HSE06+D3 predicts that Bi₃In₅Se₁₂ in Ia3̄d, No. 230 has a ΔE_f of -0.47 eV/atom. r²SCAN+rVV10 gives Pd₂₀Sb₇ in R3̄, No. 148 a ΔE_f of -0.45 eV/atom. r²SCAN gives hexagonal rhenium diboride in P6₃/mmc, No. 194 a ΔE_f of -0.46 eV/atom. r²SCAN+rVV10 gives MnSn₁₅Te₁₆ in Im3̄m, No. 229 a ΔE_f of -0.29 eV/atom.